orthorhombic lithium metagermanate [No. 36] by derived from HSE06, and from the study of self-trapping (r²SCAN, with the carrier's self-interaction removed), with any spin-orbit correction -> calculated band gap, with any spin-orbit shift, less the depth of the self-trapped hole's level 3.34 eV
OF2 [Aea2] by derived from HSE06, and from the study of self-trapping (r²SCAN+rVV10, with the carrier's self-interaction removed), with any spin-orbit correction -> calculated band gap, with any spin-orbit shift, less the depth of the self-trapped hole's level 5.18 eV
monoclinic GeO₈Ti₃ [No. 10] by derived from HSE06, and from the study of self-trapping (r²SCAN, with the carrier's self-interaction removed), with any spin-orbit correction -> calculated band gap, with any spin-orbit shift, less the depth of the self-trapped hole's level 2.30 eV
cubic magnesium nitrate [No. 205] by derived from HSE06, and from the study of self-trapping (r²SCAN, with the carrier's self-interaction removed), with any spin-orbit correction -> calculated band gap, with any spin-orbit shift, less the depth of the self-trapped hole's level 3.95 eV